Compound  Symmetry  System  Theory  Remark  Result
CsAgTeS3  P21/c  Cd substituting for Ag, 1 of 4 replaced  DFT-r2SCAN  -  max. atomic spin moment m_s 0.076 μ_B
Mg2CdHgSe4  P3m1  (11-20)-oriented surface, 8.6 Å thin film  DFT-r2SCAN  -  surface energy σ 0.36 J m⁻²
ScCo2  P63/mmc  (10-10)-oriented surface, 8.2 Å thin film  r²SCAN+rVV10  -  electron work function 3.50 eV
Ge2ZrF8  C2/m  sheet, 3 layers  HISS  -  theoretical E_g (direct) 6.488 eV
Co2WSi3  P-4m2  neutral missing Co atom, 24-atom supercell  DFT-HSE06  -  theoretical occupied-unoccupied gap 0.000 eV
Sr2Zn5Sn3  P4mm  -  HSEsol  -  average DOS within approximately ±0.4 eV of the Fermi level 0.228 states/eV per atom
CdClI  P21/m  sheet, 1 layer  HSE06+BSE  -  binding energy E_bind of the lowest momentum-direct exciton 1.295 eV; excitation energy of the lowest-lying bright excitonic state 2.768 eV
Sb2CrS6  P-1  Se substituting for S (next to 1 Cr and 2 Sb), 1 of 24 replaced  M06-SX  -  net magnetic moment of the simulation cell (spin only) 10 μ_B; max. atomic spin moment m_s 3.192 μ_B
BaMgAg  I4/mmm  -  PBEsol+D3(BJ)  doubtful: it includes the strain energy of another functional's geometry  ΔH_f -0.12 eV per atom
Ti2PdN  R-3m  -  DFT-HSE06  -  theoretical E_g 0.00 eV
YSeO3F  P21/m  (010)-oriented surface, 14.0 Å thin film  DFT-PBEsol  -  electron affinity χ 2.91 eV
Mg3In2Ga  Cmmm  -  DFT-PBEsol  -  average volume per atom 21.2 A^3/atom